DFT results

## C on Si's site near the interface of nitrided SiO2 on the polar faces of 4H-SiC, 1.1 Å into the 4H-SiC from interface 2, the C face, (000-1), of 4H-SiC against nitrided SiO2, at a site bonded to 2 C + 2 N
HSE results
remark: one site in one model; one charge is only metastable; this method missed its lab check; includes rebonding
Franck–Condon level for -3 → -2 above the valence band top of 4H-SiC: 2.97 eV
ionic relaxation energy in charge state -2 after a vertical transition from charge state -3: 1.16 eV
mass-weighted displacement ΔQ between charge states -2 and -3: 4.7 amu^½ Å